Simulation summary

Calculations on a Ga atom (bonded to 5 O; 3.99 Å from the defect) at an O vacancy with one H 2.5 Å away (charge -1; as H on metal; the missing O was bonded to 2 In, 1 Ga and 1 Zn; the metals nearest to the vacant site are In at 1.6 Å, Ga at 1.7 Å, Zn at 2.3 Å, In at 2.6 Å and In at 3.5 Å) in a-In–Ga–Zn–O with cation ratio In:Ga:Zn = 2:3:1 with DFT (r2SCAN) (remark: not checked against measurements; a learned potential made the glass; metals trap two of the electrons, and in HSE06 such forms are almost never as stable as charge +1; without the cell's charged background, about 0.2 eV higher per unit of positive charge; with the core hole its sign may differ) yield an initial-state Ga 1s binding-energy shift (relative to its element's mean in the defect-free film) of 0.07 eV and an initial-state Ga 1s binding-energy shift (relative to the same atom without the defect) of -0.04 eV.